DFT results

DFT-r2SCAN gives OsZnO4 (space group P2/c, no. 13) an average distance from the Os site to its 6 nearest neighbors of 1.928 Å.